First-principles data

| Crystal | Space group | System | Method | Remark | Result |
|---|---|---|---|---|---|
| Ti2PbC | P63/mmc | - | RPBE + Boltzmann transport | the same calculation in r2SCAN missed its lab check | ρ_a(295 K), phonon-limited 15.6 micro-ohm cm; phonon-limited electrical resistivity along c at 295 K 68.0 micro-ohm cm; average electrical resistivity over crystal directions at 295 K, phonon scattering only 21.0 micro-ohm cm |
| the gas-phase dissociation BF3(OMe2) → BF2(OMe2) + F | - | - | ωB97M-V//ωB97X-D3(BJ) | not checked against measurements | bond dissociation energy (BDE) at 0 K 7.49 eV |
| EtI adsorbed on amorphous SiO2 with 4.1 Si-CH3 per nm² | - | intact molecule, surface coverage 0.69 nm^-2 | r²SCAN+rVV10 | one small patch, and a learned potential made the glass | net QTAIM charge of the adsorbate 0.04 e; E_vac(after adsorption) − E_vac(before adsorption) 0.09 eV |
| lone Cu adatom on two epitaxial Pd monolayers strained to the in-plane lattice of the underlying Ru(0001) | - | - | transition-state theory on r²SCAN+rVV10 | not checked against measurements; the added element's arrangement is assumed | hop frequency per pathway in the easiest direction at 25 °C 3.1e+10 s⁻¹; hop frequency per pathway in the easiest direction at 100 °C 7.2e+10 s⁻¹ |